Simulation summary

RuCa$_{2}$SbO$_{6}$ in C2/m, No. 12
functional: MS-PBEl
largest spin moment on one atom: 0.806 μB

Y<sub>3</sub>Cu<sub>4</sub>As<sub>4</sub> in Immm
functional: GGA-PBEsol
volume: 18 Å³ per atom

Co2SiGe in Cm, +1.6% uniaxial strain along [001]
functional: vdW-DF3-opt2
density of states within about 0.2 eV of the Fermi level: 0.533 states/eV per atom

V<sub>6</sub>NiP in P3
functional: r2SCAN+rVV10
remark: doubtful: it includes the strain energy of another functional's geometry
formation energy: -0.4 eV per atom

ZrMnRh<sub>2</sub> in P4/mmm
functional: r²SCAN
magnetic moment: 0.0 μB per atom

A15 Nb3Sn in Pm-3n, -2% biaxial strain in the (110) plane
functional: HSE12s
energy relative to the unstrained cell: 1.483 meV/atom
mean in-plane stress, positive in tension: -4.248 GPa

Zr<sub>5</sub>TaRu<sub>8</sub>Ga<sub>2</sub> in P2/m, (100)-plane biaxial strain: +0.8%
functional: SevenNet-l3i5 (machine-learned potential)
energy relative to the unstrained cell: 1.103 meV/atom
mean in-plane stress, positive in tension: 1.464 GPa

Sr<sub>3</sub>Fe<sub>2</sub>SnO<sub>9</sub> in P-3m1
functional: GGA-PBEsol
lattice constant a: 5.494 Å
lattice constant c: 6.746 Å
density: 6.001 g/cm³
mean distance to the nearest neighbour: 2.070 Å

Sc<sub>2</sub>Ga<sub>4</sub>AlInO<sub>12</sub> in C2, uniaxial [100] strain of -1%
functional: GGA-PBEsol
volume: 11 Å³ per atom

CsTcF<sub>6</sub> in R-3m, biaxially strained by +3% in the (0001) plane, cell otherwise fixed
functional: r²SCAN
remark: doubtful: the average over energy may be far from the value at the Fermi level itself, and can even change the other way
density of states within about 0.2 eV of the Fermi level: 1.990 states/eV per atom

Zr<sub>6</sub>InBi in Pm-3
functional: r2SCAN+rVV10
density of states within about 0.2 eV of the Fermi level: 1.276 states/eV per atom

Ag<sub>4</sub>IrPtNi<sub>2</sub>Al<sub>8</sub> in Fmm2
functional: DFT-LDA
remark: doubtful: it includes the strain energy of another functional's geometry
formation energy: -0.4 eV per atom

Rb<sub>2</sub>SeCl<sub>4</sub>Br<sub>2</sub> in I4/mmm
functional: PET-OMat-S+D3(BJ) (machine-learned potential)
volume: 30 Å³ per atom

ordered AlTe<sub>0.5</sub>Se<sub>0.5</sub> in P-6m2
functional: GW (G0W0 from r2SCAN)
calculated smallest direct gap: 2.647 eV

CoGaGe in Pnma, biaxially strained by -2.25% in the (001) plane, cell otherwise fixed
functional: r²SCAN
mean distance to the nearest neighbour: 2.341 Å
shortest distance from Co to its first shell of neighbours: 2.326 Å
longest distance from Co to its first shell of neighbours: 2.619 Å

Sc<sub>3</sub>FeO<sub>6</sub> in R-3
functional: HSE03
remark: not the ground state
calculated band gap: 3.2 eV